Calculated properties

We ran LAK on r2SCAN geometries on a Zn atom (bonded to 4 O at 1.94 to 1.99 Å) in amorphous phase of InGaZnO4 (3 K/ps quench) (defect-free, melt-quenched sample 1) (remark: such values missed their lab check; a learned potential made the glass) and found that its zinc-67 quadrupolar coupling C_Q is -20.5 MHz.

We ran r2SCAN on a Zn atom (bonded to 4 O and 1 H; to 4 O without the defect; 1.70 Å from the defect) at an O vacancy holding one H (charge -1; as H on metal; the missing O was bonded to 4 Zn; nearest metals Zn at 1.5 Å, Zn at 1.7 Å, In at 2.1 Å, Zn at 2.7 Å and Zn at 3.3 Å) in a-In–Ga–Zn–O with cation ratio In:Ga:Zn = 1:1:4 (remark: such values missed their lab check; a learned potential made the glass; it may ionize in a larger cell; metals trap two of the electrons, and in HSE06 such forms are almost never as stable as charge +1) and found that its zinc-67 quadrupolar coupling C_Q is 8.4 MHz and its EFG asymmetry parameter η is 0.66.

We ran HSE06 on r2SCAN geometries on a Zn atom (bonded to 4 O at 1.87 to 2.15 Å) in amorphous In-Ga-Zn oxide (In:Ga:Zn = 1:1:2) (defect-free, quenched sample 2) (remark: such values missed their lab check; a learned potential made the glass) and found that its zinc-67 quadrupolar coupling C_Q is -30.8 MHz.